| Crystal | Symmetry | Method | Transport spin polarization [%] |
|---|---|---|---|
| RbCu2SnF8 | P-1, no. 2 | r2SCAN+U | -100 |